* amorphous oxide with a metal composition of In:Ga:Zn = 1:1:2, In atom (bonded to 5 O; 3.59 Å from the defect) at an O vacancy (charge +2; the missing O was bonded to 1 In and 2 Ga; nearest metals Ga at 1.8 Å, In at 2.4 Å, Ga at 2.7 Å, Ga at 3.2 Å and In at 3.6 Å): HSE06 on r²SCAN geometries (remark: such values missed their lab check, which had only other elements; a learned potential made the glass) ¹¹⁵In quadrupole coupling C_Q (eQV_zz/h) 162 MHz
* Ni substituting for Sc at the Σ5 (310)[001] symmetric tilt grain boundary in L12 Al3Sc, solute coverage 1.89 atoms/nm²: r²SCAN + Landauer transport (remark: this method missed its lab check on pure metals' clean boundaries; may not be converged) change in specific resistance relative to the clean grain boundary 0.42 fΩ m², RA 2.21 fΩ m², electron reflection coefficient R (mean) 56.1 %, Landauer conductance per unit cross-sectional area 0.2538 ×10¹⁵ S/m²
* monoclinic HfO2 (P21/c), N on O's site next to interstitial Li, charge 0, on the O site with 4 Hf at 2.14 to 2.25 Å, atom: Hf with 6 O at 2.10 to 2.28 Å, 1 N at 2.14 Å and 1 Li at 2.40 Å, 2.1 Å from the defect: r2SCAN ground-state partial charge on hafnium from Bader analysis 2.56 e, Δq_Bader(Hf) relative to the pristine bulk -0.09 e
* rutile GeO2 (P4_2/mnm), F incorporated on the O sublattice complexed with N incorporated on the O sublattice, charge +1, spin 1/2, about C2v symmetry, nucleus: Ge with 5 O at 1.86 to 1.88 Å and 1 N at 1.97 Å, 1.97 Å from the atom with the most spin: DD-PBE0 on HSE06 geometries germanium-73 quadrupole coupling constant (QCC) -12.0 MHz, Voronoi spin population of the atom -0.007 electrons
* clean rutile SnO2(110) slab, ordered monolayer of the thiol C7H8S (R-SH → RS* + H*, R = benzyl, H* on a surface anion), areal density 2.33 nm⁻², 1-molecule supercell: optB88-vdW on rev-vdW-DF2 geometries (remark: not checked against measurements; sensitive to the slab's thickness) monolayer formation energy per molecule from the uncoated substrate and the vapor (negative values favorable) -2.44 eV
* Ru (P63/mmc), B-N pair (interstitial B and interstitial N), 96-site supercell, 2.49 Å apart, sharing 3 host neighbours, B beside 6 Ru, N beside 6 Ru: r2SCAN relaxation volume difference ΔΩ_rel (pair minus sum of isolated defects) 0.0 Å³, maximum host-atom displacement 0.18 angstrom, net Bader charge of boron -0.01 e, minimum B-Ru distance 2.00 angstrom, net Bader charge of nitrogen -1.05 e, minimum N-Ru distance 1.93 angstrom
* Al(Me-amd)(CH3)(ads) → Al(Me-amd)(ads) + CH3(ads) on Cu(111), Me-amd: N,N'-dimethylacetamidinate: optB88-vdW//rev-vdW-DF2 (remark: this method puts whole depositions too far uphill) reaction energy for separately adsorbed reactants and products 0.78 eV
* cristobalite-like GeSe2 (I-42d), I on Se's site: r²SCAN+rVV10 with HSE06 band edges (remark: this method missed its lab check on levels) zero-phonon line energy E_ZPL for capture of a hole by the defect with charge -1 1.31 eV, reorganization energy for hole capture by the q = -1 defect 0.39 eV, PL FWHM (300 K, hole capture, initial charge -1) 0.34 eV